{"compound": "a-SiO2 (4.1 OH/nm²)", "system": "band of the rock of CH3 bonded to N (mixed with the rock of CH3 bonded to C; the higher in wavenumber of 2 such; 2 modes per cell) at the reacting site before the step O-H* + (O)2Hf(NEtMe)2* → (O)3Hf(NEtMe)* + HNEtMe (earlier: Hf(NEtMe)4 binds at O-H and loses NEtMe as HNEtMe, then the grafted group loses NEtMe as HNEtMe to another O-H), 1.5 nm² per periodic cell", "method": "r2SCAN+rVV10", "remark": "such values missed their lab check in r2SCAN+rVV10; one small patch, and a learned potential made the glass", "harmonic frequency ω of the band's lowest-frequency mode [cm-1]": 1235, "position of the band's highest-lying mode in the harmonic approximation [cm-1]": 1240}